Calculated properties

formula	case	theory	remark	result
(OH + H)/Si(100)-(2×1) (one pair per dimer, all OH on one side of the row)	surface Si atom (bonded to H and 2 Si, and to C of the adsorbate; 1.4 Å below the adsorbate-free surface's top heavy atom) beside reacted C2H4 (inserted into a surface Si-Si bond), surface coverage 0.85 nm⁻²	HSE06 ΔSCF on r2SCAN+rVV10 geometries	other products may be lower	Si 2p3/2 core-electron binding energy (CEBE) from the adsorbate-free substrate's vacuum level on a scale anchored to one measured line 104.06 eV; Si 2p3/2 binding energy shift relative to the substrate peak 0.38 eV
dehydrated amorphous SiO2 with strained, exposed Si sites and 1.4 free OH/nm²	surface Si atom (bonded to 4 O, and to O of the adsorbate; 1.5 Å below the adsorbate-free surface's top heavy atom) beside intact adsorbed MeCHO, surface coverage 0.69 nm⁻²	PBEsol ΔSCF on r2SCAN+rVV10 geometries	its lab check passed, but had no case like this; one small patch, and a learned potential made the glass; the surface is metastable, as it has a lower form; at best metastable, as a reacted form is lower	Si 2p3/2 core-electron binding energy (CEBE) from the adsorbate-free substrate's vacuum level on a scale anchored to one measured line 109.29 eV; Si 2p3/2 binding energy shift relative to the substrate peak 0.72 eV
bare NiSi(010), in the setting Pnma, whose b is the shortest axis	surface Si atom (bonded to 4 Ni and Si, and to Sn of the adsorbate; 0.1 Å above the adsorbate-free surface's top heavy atom) beside reacted SnCl4 (split into Cl2Sn (on Ni and Si) and 2 × Cl (on Si)), coverage 0.89 per nm²	PBEsol ΔSCF on r2SCAN+rVV10 geometries	its lab check passed, but had no case like this; the thin slab distorts; the surface is metastable, as it has a lower form; other products may be lower	BE(Si 2p3/2) relative to the Fermi edge with single-line experimental calibration 99.16 eV; Si 2p3/2 binding energy shift relative to the substrate peak -0.60 eV
clean CoSi2(111) with the surface stacking sequence Si/Co/Si	surface Si atom (bonded to 3 Co and 3 Si, and to F of the adsorbate; 0.6 Å above the adsorbate-free surface's top heavy atom) beside reacted MoF6 (split into F4Mo (on Co and Si) and 2 × F (on Si)), surface coverage 0.91 nm⁻²	r2SCAN ΔSCF on r2SCAN+rVV10 geometries	its lab check passed, but had no case like this; other products may be lower	BE(Si 2p3/2) relative to the Fermi edge with single-line experimental calibration 100.47 eV; Si 2p3/2 binding energy shift relative to the substrate peak 1.09 eV; Si 2p3/2 CLS in the initial-state approximation, relative to the substrate peak 0.75 eV; Si 2p3/2 XPS shift due to final-state effects, measured from the substrate's own peak 0.34 eV
bare β-Si3N4 (0001) surface	surface Si atom (bonded to 4 N, and to Zn of the adsorbate; 1.8 Å below the adsorbate-free surface's top heavy atom) beside reacted ZnEt2 (split into C2H5Zn (on N and Si) and C2H5 (on Si)), surface coverage 0.67 nm⁻²	HSE06 ΔSCF on r2SCAN+rVV10 geometries	its lab check passed, but had no case like this; the surface is metastable, as it has a lower form; other products may be lower	Si 2p3/2 core-electron binding energy (CEBE) from the adsorbate-free substrate's vacuum level on a scale anchored to one measured line 107.01 eV; Si 2p3/2 binding energy shift relative to the substrate peak 0.20 eV